First-principles data

Ba5Bi2O2 in C2/m / r2SCAN+rVV10 / nearest neighbours (Ba–O): 2.50 Å / nearest neighbours (Ba–Bi): 3.52 Å
NiPt2Se6 in C2/m, temperature: 600 K / r2SCAN+rVV10 / lattice thermal conductivity within one 100 nm grain (a): 0.65 W/(m K) / lattice thermal conductivity within one 100 nm grain (b): 12 W/(m K) / lattice thermal conductivity within one 100 nm grain (c): 6.0 W/(m K)
CrBO3 in R-3c, at 600 K / r2SCAN+U / frequency below which heat is carried (50%): 148 cm-1 / frequency below which heat is carried (90%): 309 cm-1
BaSi6N8 in Imm2 / r²SCAN / Frohlich coupling (hole): 3.1 / Frohlich coupling (electron): 2.4
tetragonal perovskite potassium trifluoromanganate in I4/mcm / r2SCAN+U / mean phonon frequency (K): 114 cm-1 / mean phonon frequency (Mn): 218 cm-1 / mean phonon frequency (F): 228 cm-1
BaMgGe in P4/nmm, electron carriers / r2SCAN + SOC (remark: The undoped crystal's own electrons and holes change the coefficient by 10 μV/K or more up to 10²⁰ per cm³ at 300 K, up to 10²⁰ at 600 K and up to 10²⁰ at 900 K, and the second set's often at heavier doping and lower temperature too. Those values, of which some even have their sign reversed, hang on the overlap, and on giving electrons and holes the same relaxation time. r2SCAN can close a real gap. HSE06 gives these bands no gap) / Seebeck coefficient at 600 K (doping 1e+18 per cm³): 24 μV/K / Seebeck coefficient at 600 K (doping 1e+19 per cm³): 23 μV/K / Seebeck coefficient at 600 K (doping 1e+20 per cm³): 16 μV/K / Seebeck coefficient at 600 K (doping 1e+21 per cm³): -39 μV/K
MgPTe3 in C2/m, p-type carriers / HSE06 + SOC / highest power factor over relaxation time (300 K): 13 ×10¹⁰ W/(m K² s) / highest power factor over relaxation time (600 K): 26 ×10¹⁰ W/(m K² s) / highest power factor over relaxation time (900 K): 32 ×10¹⁰ W/(m K² s)
SrCaZnP2 in Cmc21 / r2SCAN + SOC (remark: The undoped crystal's own electrons and holes change the coefficient by 10 μV/K or more up to 10¹⁸ per cm³ at 600 K and up to 10¹⁹ at 900 K, and the second set's often at heavier doping and lower temperature too. Those values hang on the gap, and on giving electrons and holes the same relaxation time. r2SCAN usually makes a gap too narrow. HSE06 gives these bands a gap of 0.99 eV) / undoped Seebeck coefficient (c, 300 K): -709 μV/K / undoped Seebeck coefficient (c, 600 K): -428 μV/K / undoped Seebeck coefficient (c, 900 K): -329 μV/K
Zn2MoO4(TeO3) in P21, p-type carriers / r2SCAN + SOC (remark: The holes are so heavy that they may hop rather than move in bands, which the calculation assumes) / Seebeck coefficient at 900 K (doping 1e+18 per cm³): 855 μV/K / Seebeck coefficient at 900 K (doping 1e+19 per cm³): 656 μV/K / Seebeck coefficient at 900 K (doping 1e+20 per cm³): 458 μV/K / Seebeck coefficient at 900 K (doping 1e+21 per cm³): 259 μV/K
WC-type ruthenium monoboride, temperature: 300 K / r²SCAN / cubic forces at classical thermal displacements percent of harmonic: 12 / four phonon percent of heat carrying phonons scattering: 3 / tunnelling percent of conductivity: 0.00
ordered In0.25Ga0.75N in P-43m / r²SCAN / highest phonon frequency: 690 cm-1 / highest longitudinal phonon frequency at gamma: 688 cm-1 / mean phonon frequency: 395 cm-1 / Debye temperature of the mean phonon frequency: 757 K / widest phonon gap: 193 cm-1 / zero point energy: 73.4 meV/atom
CrSnS3 in R-3 / r2SCAN+rVV10 and HSE06 / static dielectric constant: 15
hexagonal pentatitanium trisilicide, temperature: 300 K / r²SCAN / cubic forces at classical thermal displacements percent of harmonic: 12 / four phonon percent of heat carrying phonons scattering: 4 / tunnelling percent of conductivity: 2
Tm(HCO2)3 in R3m / r²SCAN / largest longitudinal e: 0.33 C/m² / largest longitudinal d: 4.3 pC/N / largest shear d: 8.5 pC/N / size of hydrostatic d: 1.5 pC/N / largest longitudinal g: 61.7 mV m/N / largest thickness coupling k2: 1.1 %
rhombohedral silver antimony ditelluride, electron carriers / HSE06 + SOC / highest power factor over relaxation time (300 K): 11 ×10¹⁰ W/(m K² s) / highest power factor over relaxation time (600 K): 44 ×10¹⁰ W/(m K² s) / highest power factor over relaxation time (900 K): 81 ×10¹⁰ W/(m K² s)
Sr3CaSe4 in P4/mmm, electrons / r2SCAN + SOC / Seebeck coefficient at 900 K (doping 1e+18 per cm³): -634 μV/K / Seebeck coefficient at 900 K (doping 1e+19 per cm³): -436 μV/K / Seebeck coefficient at 900 K (doping 1e+20 per cm³): -243 μV/K / Seebeck coefficient at 900 K (doping 1e+21 per cm³): -82 μV/K
trigonal erbium(III) hydride / HSE / undoped Seebeck coefficient (300 K): 33 μV/K / undoped Seebeck coefficient (600 K): 23 μV/K / undoped Seebeck coefficient (900 K): 20 μV/K
ordered CdSnSb0.5P1.5 in C2, electron carriers / HSE06 + SOC / highest power factor over relaxation time (with a coefficient of at least 100 microvolt per K, 600 K): 2.7 ×10¹⁰ W/(m K² s) / highest power factor over relaxation time (with a coefficient of at least 100 microvolt per K, 900 K): 7.2 ×10¹⁰ W/(m K² s)
ordered ZnGe0.5Si0.5As2 in I-4 / r²SCAN (remark: signs depend on the cell's orientation) / Pockels coefficient (r63): -3.38 pm/V / Pockels coefficient (r41): -3.23 pm/V / Pockels coefficient (r51): 0.21 pm/V / Pockels coefficient (r13): 0.17 pm/V
NiCr2O4 in I41/amd / r2SCAN+U and HSE06 / highest polar longitudinal frequency: 711 cm-1
La3ZnO in Imma / r2SCAN+rVV10 (remark: without LO-TO splitting) / highest zone-center phonon: 346 cm-1
stannite-type CuZn2InS4, temperature: 300 K / r²SCAN / cubic forces at classical thermal displacements percent of harmonic: 21 / four phonon percent of heat carrying phonons scattering: 17 / tunnelling percent of conductivity: 1
MgIn2Se4 (magnesium indium selenide) in R-3m, temperature: 600 K / r2SCAN+rVV10 / frequency below which heat is carried in 100 nm grains (50%): 49 cm-1 / frequency below which heat is carried in 100 nm grains (90%): 86 cm-1
Sr2CaAlO4F in Fmmm / r²SCAN / highest phonon frequency: 839 cm-1 / highest longitudinal phonon frequency at gamma: 839 cm-1 / mean phonon frequency: 312 cm-1 / Debye temperature of the mean phonon frequency: 598 K / widest phonon gap: 153 cm-1 / zero point energy: 58.0 meV/atom
Mg2InPN4 in Pmn21 / r²SCAN / vibrational free energy (50 K): 87 meV/atom / vibrational free energy (100 K): 86 meV/atom / vibrational free energy (200 K): 80 meV/atom / vibrational free energy (298 K): 69 meV/atom / vibrational free energy (600 K): 1 meV/atom / vibrational free energy (1000 K): -141 meV/atom
CsNa2BO3 in Pmmn / r²SCAN / formation energy: -2.1 eV/atom
Ga2TeS4 in I4/m / r2SCAN+rVV10 / volume: 23 Å³/atom
Sn3GeO5 in P21 / r²SCAN / largest longitudinal e: 0.52 C/m² / largest longitudinal d: 11.1 pC/N / largest shear d: 28.4 pC/N / size of hydrostatic d: 1.5 pC/N / largest longitudinal g: 47.2 mV m/N / largest thickness coupling k2: 1.2 %
CuCrTeO6 in P42nm, temperature: 300 K / r²SCAN / median free path (heat carriers): 39 nm / median speed (heat carriers): 3.7 km/s / median lifetime (heat carriers): 9.1 ps
LaSiBO5 in P31, at 300 K / r²SCAN / lattice thermal conductivity within one 100 nm grain (a): 2.0 W/(m K) / lattice thermal conductivity within one 100 nm grain (b): 2.0 W/(m K) / lattice thermal conductivity within one 100 nm grain (c): 4.2 W/(m K)
2H-MoS2 in P63/mmc, at 300 K / r2SCAN+rVV10 / median speed (heat carriers along the best direction): 3.4 km/s / median lifetime (heat carriers along the best direction): 29 ps
ZrCoSn in P-62m / r²SCAN / rms displacement at 298 K (Zr, c): 0.067 Å / rms displacement at 298 K (Zr, perpendicular to c): 0.069 Å / rms displacement at 298 K (Co, c): 0.097 Å / rms displacement at 298 K (Co, perpendicular to c): 0.068 Å / rms displacement at 298 K (Sn, c): 0.069 Å / rms displacement at 298 K (Sn, perpendicular to c): 0.065 Å